DFT results

[PET-MAD] Rh4GaGe3 (No. 146), (10-11) surface: MLIP molecular adsorption energy of H2O (MLIP-relaxed structures) = -0.44 eV